DFT results

r2SCAN+D4 predicts that the orthorhombic Sb4TeS5 (031) surface (Pmn21) has a surface formation energy of 0.2 J m⁻². r2SCAN+rVV10 gives the orthorhombic Pd3P4S2 (100) surface (Pbca) a surface formation energy of 0.2 J m⁻². DFT (r2SCAN) predicts that hexagonal W2Be2C3 (P63/mmc) has a bulk modulus B of 326 GPa. DFT (r2SCAN) gives the (012) surface of Ga2IrNb3O12 (P21/c) (remark: may be polar) a surface formation energy of 1.1 J m⁻². r2SCAN, intrinsic part, bands filled at 300 K predicts that monoclinic Hf6CN3 (Pm) has an unconventional spin Hall conductivity (r²SCAN, spin polarisation along the spin flow) of 71 ħ/e S/cm and a spin Hall conductivity (r2SCAN) of -264 ħ/e S/cm. DFT (r2SCAN) gives the monoclinic RbNb3Se3 (10-2) surface (P21/m) a surface formation energy of 0.2 J m⁻². DFT (r2SCAN) gives rhombohedral NiPt3P8 (R-3) a mean atomic volume of 15 A^3/atom. r2SCAN+rVV10 predicts that the tetragonal CdBe2Te3 (100) surface (P42/mnm) has an ionisation energy of 5.7 eV. r2SCAN+rVV10 predicts that the (0001) surface of KYCd2Te4 (P-3m1) has a surface formation energy of 0.5 J m⁻². DFT (r2SCAN) gives the triclinic Cu2ZnSnSeS3 (100) surface (P1) a surface formation energy of 0.5 J m⁻². r2SCAN+DMFT at 600 K with no U on the anions, paramagnetic predicts that rhombohedral Ni10Ge2SbO16 (R-3m) (double counting: following, bands: r2scan, kelvin: 600, wavelength: 5000) has a lowest plasmon energy ħω_p from DMFT (highest-conductivity or averaged polarization) of 1.01 eV. DFT (r2SCAN) gives rhombohedral LiLuPt2Be8 (R3m) a formation enthalpy of -0.5 eV per atom.